α-cristobalite SiO2(101) with 4.9 single silanols per nm², surface O atom (bonded to H and Si, and to La of the adsorbate; donating an H bond to O; 0.1 Å above the adsorbate-free surface's top heavy atom) beside intact adsorbed La(iPrCp)3, coverage 0.61 per nm² / HSE06 ΔSCF on r²SCAN+rVV10 geometries (remark: its lab check passed, but had no case like this) / core-level O 1s binding energy (from the vacuum level of the adsorbate-free surface, calibrated to one measured line) 538.64 eV / core-level O 1s binding-energy shift (relative to the substrate's own line) 0.69 eV